Simulation summary

uncovered (-111) face of HfO<sub>2</sub> in the monoclinic phase, one impact of a neutral 50 eV Ar atom, 55° from the surface normal, b = 1.49 Å from O (0.6 Å below top) and b = 0.70 Å from Hf (0.9 Å below top), T<sub>slab</sub> = 0 K, depth below the uppermost host atom, negative above / r2SCAN molecular dynamics (remark: one trajectory, not a mean) / potential energy change at 105.8 fs 19.47 eV / potential energy change at 147.7 fs 17.22 eV / potential energy change at 314.3 fs 13.08 eV